First-principles data

According to r2SCAN+rVV10, a near-interface Si dangling bond with three Si back-bonds at HfO2/Si(001) (0.6 Å into the Si from interface 1, the upper (001) face of Si against HfO2, total charge 0, reaction: Si• + NH3 → Si-NH2 + H) (remark: one path at one site in one model; the bonds that change differ from those named; the released atom ends up bonded, not free; not checked against measurements) has a TS energy referenced to the separated reactants, neutral dangling bond and gas-phase NH3 of 1.11 eV.
At the DFT-r2SCAN level, a silicon dangling bond with one oxygen and two silicon neighbors close to the interface of a HfO2/SiO2 bilayer on Si(001) (model 2) (0.5 Å into the Si from interface 1, the upper (001) face of Si against SiO2, total charge 0, reaction: Si• + NH3 → Si-NH2 + H) (remark: one path at one site in one model; the bonds that change differ from those named; the released atom ends up bonded, not free; not checked against measurements) shows a TS energy referenced to the separated reactants, neutral dangling bond and gas-phase NH3 of -0.19 eV and an EFS relative to neutral DB + NH3(g) of -1.62 eV.
According to r2SCAN+rVV10, a Si dangling bond (backed by three C) near the interface of Al2O3 on 4H-SiC(0001) (0.8 Å into the 4H-SiC from interface 1, the Si face, (0001), of 4H-SiC against Al2O3, total charge 0, reaction: Si• + NH3 → Si-NH2 + H) (remark: one path at one site in one model; an end point may not be fully relaxed; more than one step, with one saddle converged; not checked against measurements) has a TS energy referenced to the separated reactants, neutral dangling bond and gas-phase NH3 of 0.48 eV.